First-principles data

formula  symmetry  case  functional  remark  result
CaH₄O₄Zn  -  atomically thin sheet, -1% in-plane biaxial strain  PET-OMat-S+D3(BJ) (machine-learned potential)  -  E_strained − E_unstrained 0.914 meV per atom; mean normal membrane stress (tension positive) -0.742 N/m
AlGa₅P₆  P3m1  shear strain of +2.25% between the [0001] and [11̄00] directions  PET-OMAD-S (machine-learned potential)  -  E_strained − E_unstrained 1.211 meV per atom; shearing stress (τ) 0.860 GPa
W4Se5Te3  Cm  +0.8% biaxial strain in the (100) plane  SevenNet-0+D3(BJ) (machine-learned potential)  -  E_strained − E_unstrained 1.560 meV per atom; ⟨σ_∥⟩ (tension positive) 1.407 GPa
CNTi₄  I4̄m2  uniaxial strain ε = -1% along [100]  PET-MAD-S 1.6 (machine-learned potential)  -  E_strained − E_unstrained 1.467 meV per atom; uniaxial stress σ (positive in tension) -3.527 GPa
H₂O₃Si₂  R3̄  [0001] axis strained by +2.4%, remaining dimensions unchanged  PET-OMAD-S+D3(BJ) (machine-learned potential)  -  E_strained − E_unstrained 0.427 meV per atom; uniaxial stress σ (positive in tension) 0.481 GPa
GeSi3  Pmn21  +1.5% biaxial strain in the (001) plane  GFN1-xTB (tight binding)  -  E_strained − E_unstrained 3.844 meV per atom; ⟨σ_∥⟩ (tension positive) 1.780 GPa
C₂CrN₂W₃  Fmm2  biaxially strained by -2.4% in the (001) plane  SevenNet-0 (machine-learned potential)  -  E_strained − E_unstrained 19.77 meV per atom; ⟨σ_∥⟩ (tension positive) -13.45 GPa
Ge₅Si₉  Imm2  shear strain of +1.12% between the [100] and [001] directions  PET-OMat-S (machine-learned potential)  -  E_strained − E_unstrained 0.598 meV per atom; shearing stress (τ) 0.761 GPa
BN  P6̄m2  biaxially strained by +2% in the (0001) plane  GFN1-xTB (tight binding)  -  E_strained − E_unstrained 23.42 meV per atom; ⟨σ_∥⟩ (tension positive) 19.41 GPa
ordered Ge₀.₇₅Si₀.₂₅O₂  R3̄  (0001) biaxial strain, ε_∥ = +2.4%, ε_⊥ = 0  MACE-MPA-0 (machine-learned potential)  -  E_strained − E_unstrained 18.37 meV per atom; ⟨σ_∥⟩ (tension positive) 13.28 GPa
Cd₆S₅Te  P3m1  biaxially strained by -1.5% in the (0001) plane  Stillinger-Weber (force field)  -  E_strained − E_unstrained 4.869 meV per atom; ⟨σ_∥⟩ (tension positive) -2.059 GPa
CuInSn2P4  I-4  -1.2% uniaxial strain along [001]  DFT (PBEsol)  -  E_strained − E_unstrained 0.706 meV per atom; uniaxial stress σ (positive in tension) -0.774 GPa
CoNi₂Pd₃  C2/m  uniaxial strain ε = -3% along [001]  SevenNet-l3i5 (machine-learned potential)  -  E_strained − E_unstrained 5.665 meV per atom; uniaxial stress σ (positive in tension) -4.239 GPa
Li₂OSeZn  P4/mmm  uniaxial strain ε = +1.2% along [100]  DFT (PBE)  -  E_strained − E_unstrained 0.501 meV per atom; uniaxial stress σ (positive in tension) 1.149 GPa
FeNaO₂  C2/m  (100) biaxial strain, ε_∥ = +1%, ε_⊥ = 0  SevenNet-0+D3(BJ) (machine-learned potential)  -  E_strained − E_unstrained 1.812 meV per atom; ⟨σ_∥⟩ (tension positive) 2.660 GPa
Se₆SnTiZr  -  atomically thin sheet, +2.4% in-plane biaxial strain  MACE-MPA-0 (machine-learned potential)  -  E_strained − E_unstrained 9.365 meV per atom; mean normal membrane stress (tension positive) 1.419 N/m
Na₂Pt  P6₃/mmc  biaxially strained by +1% in the (101̄0) plane  DFT (PBE)  -  E_strained − E_unstrained 0.399 meV per atom; ⟨σ_∥⟩ (tension positive) 0.426 GPa
Al₁₁NiTa₄  C222  biaxially strained by +1% in the (001) plane  EAM (force field)  doubtful: it relaxed to a cell whose proportions differ from the given one's by over 8%  E_strained − E_unstrained 1.812 meV per atom; ⟨σ_∥⟩ (tension positive) 1.646 GPa
BiNaO₆Ti₂  C2/m  biaxially strained by -2% in the (100) plane  DFT (PBE)  -  E_strained − E_unstrained 6.089 meV per atom; ⟨σ_∥⟩ (tension positive) -2.935 GPa
BaSrHfTiO6  Pmm2  -1.5% biaxial strain in the (001) plane  DFT (LDA)  -  E_strained − E_unstrained 7.637 meV per atom; ⟨σ_∥⟩ (tension positive) -6.186 GPa
ordered Ge₁.₅Si₁.₅N₄  R3  uniaxial strain ε = +0.75% along [0001]  PET-OMAD-S (machine-learned potential)  -  E_strained − E_unstrained 0.740 meV per atom; uniaxial stress σ (positive in tension) 2.953 GPa
Ge2SiN4  Cc  -3% biaxial strain in the (010) plane  SevenNet-0 (machine-learned potential)  -  E_strained − E_unstrained 25.95 meV per atom; ⟨σ_∥⟩ (tension positive) -13.16 GPa
HfSe₂  P2₁/c  biaxially strained by -1% in the (100) plane  DFT (r2SCAN)  -  E_strained − E_unstrained 2.376 meV per atom; ⟨σ_∥⟩ (tension positive) -1.641 GPa
CoH₂O₅Se  C2/c  biaxially strained by -1% in the (001) plane  PET-OMat-S (machine-learned potential)  -  E_strained − E_unstrained 0.804 meV per atom; ⟨σ_∥⟩ (tension positive) -1.182 GPa